YTiTa2O8 (I-4) by MACE-MPA-0 (machine-learned potential) (remark: without LO-TO splitting) → top optical phonon 718 cm⁻¹
BaV5O8 (P4/m) by PET-MAD-S 1.6 (machine-learned potential) (remark: without LO-TO splitting) → top optical phonon 628 cm⁻¹
VPt4Si5 (P3m1) by GGA-PBEsol (remark: without LO-TO splitting) → top optical phonon 339 cm⁻¹
LaMnNP (P4/nmm) by r²SCAN (remark: doubtful; without LO-TO splitting) → top optical phonon 721 cm⁻¹
Cr6C5 (C2/m) by r²SCAN (remark: without LO-TO splitting) → top optical phonon 914 cm⁻¹
Mg3ZnHf4Co6 (Pm) by PET-OMat-S (machine-learned potential) (remark: without LO-TO splitting) → top optical phonon 320 cm⁻¹
Sr2Zn3Ge5 (P-4m2) by PET-MAD-S 1.6 (machine-learned potential) (remark: without LO-TO splitting) → top optical phonon 213 cm⁻¹
Tl2MnF4 (I4/mmm) by GGA-PBEsol (remark: without LO-TO splitting) → top optical phonon 371 cm⁻¹
V8Cr (I4/mmm) by PET-OMat-S (machine-learned potential) (remark: without LO-TO splitting) → top optical phonon 244 cm⁻¹
MnPd2Al4 (R-3m) by PET-OMat-S (machine-learned potential) (remark: without LO-TO splitting) → top optical phonon 317 cm⁻¹
KCu2PO4 (I-42m) by MACE-MPA-0 (machine-learned potential) (remark: without LO-TO splitting) → top optical phonon 905 cm⁻¹
Hf2Zr2C3O (R-3m) by GGA-PBEsol (remark: without LO-TO splitting) → top optical phonon 655 cm⁻¹